First-principles data

Sc2GaAlN4 (space group C2/m, monoclinic) (at 8 GPa) was studied in PET-OMat-S+D3(BJ) (machine-learned potential), where its average volume per atom equals 9.7 Å3/atom.

Ta2NbWRu2 (space group Cmmm, orthorhombic) (at 20 GPa) was studied in HSEsol, where its average volume per atom equals 14.7 Å3/atom.

Within r²SCAN, HfZr2TiO8 (space group Pm, monoclinic) (+3% biaxial strain in the (001) plane) is found to have an average volume per atom of 20.1 Å3/atom.

ZrAuIn (space group F-43m, cubic) (-2.25% biaxial strain in the (111) plane) was studied in GGA-PBEsol, where its average volume per atom equals 21.4 Å3/atom.

Within revTPSS, LiAgB2O4 (space group I-4) is found to have an average volume per atom of 8.6 Å3/atom.

Ca2BiSbO6 (space group R-3, rhombohedral) was studied in MACE-MPA-0 (machine-learned potential), where its average volume per atom equals 14.5 Å3/atom.

Within MACE-MPA-0 (machine-learned potential), beta-Al2TiO5 (space group Cmcm, orthorhombic) is found to have an average volume per atom of 10.5 Å3/atom.

MgPd5 (space group Cmmm, orthorhombic) (at 3 GPa) was studied in HSE, where its average volume per atom equals 14.8 Å3/atom.